r2SCAN predicts that ScLa2Y in I-4m2 (remark: without LO-TO splitting) has a top optical phonon of 141 cm⁻¹. rVV10 gives Ga4TeS3 in P3m1 (-2.25% biaxial strain in the (0001) plane) (remark: without LO-TO splitting) a top optical phonon of 331 cm⁻¹. PBEsol gives Na₂CsSbO₄ in I-42m (remark: without LO-TO splitting) a top optical phonon of 694 cm⁻¹. PBEsol predicts that Pd₂Au in Immm (remark: without LO-TO splitting) has a top optical phonon of 182 cm⁻¹.